PdV5 [Cmmm], [001] axis strained by -2.25%, remaining dimensions unchanged | MEAM (force field) (remark: doubtful: it relaxed to a cell whose proportions differ from the given one's by over 8%; without LO-TO splitting) | top optical phonon: 305 cm⁻¹
GaNiAs [F-43m] | MACE-MPA-0 (machine-learned potential) | longitudinal speed of sound in a polycrystal: 4.490 km/s | transverse speed of sound in a polycrystal: 2.048 km/s | elastic Debye temperature: 272.5 K